First-principles data

r2SCAN meta-GGA run on N4ScZr5 [C2/m, monoclinic], Ta at infinite dilution finished: dissolution energy of tantalum = 0.58 eV, heat of solution of tantalum at its solubility limit = 0.58 eV, lattice volume change per dissolved tantalum atom = -4.9 Å³
r2SCAN meta-GGA run on CoFe2Sn [F-43m, cubic], Ta at infinite dilution finished: dissolution energy of tantalum = -0.78 eV, heat of solution of tantalum at its solubility limit = -0.47 eV, lattice volume change per dissolved tantalum atom = -2.2 Å³